Simulation summary

harmonic transition-state theory on optB88-vdW//rev-vdW-DF2 predicts that the reaction SiBr* + H* → HBr* + Si* on Si/Ti-terminated C54-TiSi2(131) (axes a < b < c) (remark: the same calculation in rev-vdW-DF2 missed its lab check on barriers; the saddle is mainly another motion than the bond's breaking) has a log10 of the backward rate constant in site⁻¹ s⁻¹ at 300 °C and unit coverages of 12.3.